We ran PBEsol on Cr substituting for Fe in hexagonal FeGe (P6/mmm) (1 in 18) and found that its electronic density of states near the Fermi level (within about 0.4 eV) is 0.813 states/eV per atom, its spin polarization ratio near the Fermi energy is -49.27 % and its largest atomic spin magnetic moment is 1.532 Bohr magnetons.
We ran r2SCAN on BaScAgS2Se(110) surface (Cmcm) (thickness t = 11.5 Å) and found that its CBM depth below vacuum is 3.0 eV.
When a neutral In-on-Ga antisite (site 1 of 2) in InGa3Sb4 (Pmm2) (32-atom cell) is calculated with HSE06, the calculated largest energy gap near the Fermi level is 0.529 eV and the calculated HOMO-LUMO energy gap ΔE_HL is 0.529 eV. Measurements on undoped Ga0.75In0.25Sb (alloy, F-43m) find a band gap of 0.5 eV (polycrystal, 300 K, electrical and optical).
We ran HISS on FeSbTe (Pnma) (remark: not the ground state; doubtful: it relaxed to a cell whose proportions differ from the given one's by over 8%) and found that its magnetic moment is 1.0 μ_B/atom.
When the (001) surface of PdAu2Sn2 (C2/c) (9.8 Å film) is calculated with PBEsol, the calculated band gap E_g is 0.0 eV.
When Pd substituting for Ir in VIrAl2 (Fm-3m) (1 in 8) is calculated with r2SCAN, the electronic density of states near the Fermi level (within about 0.4 eV) is 0.381 states/eV per atom, the spin polarization ratio near the Fermi energy is 44.93 %, the total magnetic moment per cell is 22.88 Bohr magnetons and the largest atomic spin magnetic moment is 2.390 Bohr magnetons.
When iridium substituting for copper (IrCu) in β-PdCu (1 of 16 replaced) is calculated with PET-OMat-S (machine-learned potential), the substitution energy is 1.3 eV.
When Cr4Ni(010) surface (Fmmm) (thickness t = 3.9 Å) is calculated with PBEsol, the vacuum work function is 4.8 eV.
When a neutral gold antisite on the silver site (AuAg) (site 1 of 2) in PdAuAg6 (P-6m2) (24-site supercell) is calculated with r2SCAN, the mean radial shift ⟨Δr⟩ of the defect's first neighbours (negative if inward) is 0.002 Å and the maximum host-atom displacement Δr_max is 0.007 Å.
We ran HSE06 on yttrium substituting for calcium (YCa) in Ca2RuIr3Si4 (P-4m2) (1 of 8 replaced) and found that its electronic density of states near the Fermi level (within about 0.4 eV) is 0.333 states/eV per atom.
We ran r²SCAN+rVV10 on a neutral barium vacancy (VBa) in K2BaThS4 (P2/m) (32-atom host supercell, chemical potentials taken from the elemental phases) and found that its energy of formation is 8.2 eV.
When Mg2Cd2HgS5 (Cm) is calculated with MACE-MPA-0 (machine-learned potential), the Voigt–Reuss–Hill shear modulus is 16.23 GPa, the polycrystalline Young's modulus (Hill) is 44.09 GPa, the ν_H is 0.358, the polycrystalline longitudinal sound velocity is 4.190 km/s, the shear sound speed (polycrystalline) is 1.968 km/s and the θ_D^el is 225.1 K.
We ran HSE06 on neutral hydrogen at an interstitial site (H_i) in TiMo8 (I4/mmm) (27-site supercell) and found that its electronic density of states near the Fermi level (within about 0.4 eV) is 0.404 states/eV per atom.
When a neutral tin vacancy (VSn) in Ti3SnN (Cmcm) (30-site supercell) is calculated with TASK, the electronic density of states near the Fermi level (within about 0.4 eV) is 0.618 states/eV per atom.
When ZrIrPdAl(110) surface (F-43m) (thickness t = 6.7 Å) is calculated with HLE17, the vacuum work function is 4.4 eV.
We ran HSE06 on the (110) surface of Hf3Au5 (P4/mmm) (12.4 Å film) and found that its electronic density of states near the Fermi level (within about 0.2 eV) is 0.350 states/eV per atom.
We ran PBEsol on a neutral silver vacancy (VAg) in Rb2AgBr3 (Pnma) (48-site supercell) and found that its mean radial shift ⟨Δr⟩ of the defect's first neighbours (negative if inward) is 0.162 Å and its maximum host-atom displacement Δr_max is 0.249 Å.
When Sr2HfTe4(010) surface (Pbam) (thickness t = 6.6 Å) is calculated with LDA, the calculated band gap E_g is 0.5 eV.
When cadmium substituting for zinc (CdZn) (site 1 of 3) in Mg2Zn5O7 (C2/m) (1 of 15 replaced) is calculated with mBEEF (remark: doubtful: it includes the strain energy of another functional's geometry), the substitution energy is 1.2 eV.
We ran r²SCAN+SOC on the (100) surface of Mg2Pd5Al (Pbam) (10.8 Å film) and found that its electronic density of states near the Fermi level (within about 0.2 eV) is 0.295 states/eV per atom.
We ran LDA on lead substituting for indium (PbIn) in MgIn2SnAs4 (I-42m) (1 of 10 replaced) and found that its calculated HOMO-LUMO energy gap ΔE_HL is 0.000 eV.
When a neutral scandium vacancy (VSc) in YScAgIn (F-43m) (32-site supercell) is calculated with r2SCAN, the electronic density of states near the Fermi level (within about 0.4 eV) is 0.692 states/eV per atom.
When Sb substituting for Si (site 2 of 4) in Sn2Si2Ge3 (Cm) (1 in 12) is calculated with r2SCAN, the calculated HOMO-LUMO energy gap ΔE_HL is 0.000 eV.
When Cs2ZnP2Se6 (P-1) is calculated with PBEsol, the length of lattice vector a is 7.633 Å, the length of lattice vector b is 7.712 Å and the cell parameter along the c axis is 12.54 Å.